Computed values

Within PBE0-D3(BJ), the gas-phase reaction AsH2(OEt) → AsH2 + OEt (remark: not checked against measurements) is found to have a DH_298 (bond dissociation enthalpy) of 262.3 kJ/mol and an entropy change of the reaction at 298 K and 1 bar of 179 J/(mol K). Within ωB97M-V/SMD//B3LYP-D4 with no outer waters, the aqueous conversion of [InF3(H2O)4] (pentagonal bipyramidal, singlet) to [InF3(H2O)3] (octahedral, singlet) (balanced by liquid water) (remark: not checked against measurements) is found to have a standard Gibbs energy change at 25 °C of -19.2 kJ/mol. Within HISS, an O vacancy near the interface of amorphous HfO2 on amorphous Al2O3 (0.3 Å into the amorphous Al2O3 from interface 2, at a site bonded to 1 Al + 2 Hf, Fermi level at the VBM of amorphous HfO2, against O2 molecules) (remark: one site in one model; not checked against measurements) is found to have a ΔE<sub>f</sub>, charge state +1 of 2.70 eV and a ΔE<sub>f</sub>, charge state 0 of 6.62 eV. atomic oxygen on the Si-terminated (011) face of IrSi (axes b < a < c) (1.57 nm² cell) was studied in r²SCAN+rVV10//rev-vdW-DF2 (remark: not checked against measurements; the surface itself rearranges; lies above a mixture of thinner and denser layers in rev-vdW-DF2), where its mean formation energy per adsorbate at 5.1 per nm², against O<sub>2</sub>(g) equals -2.56 eV.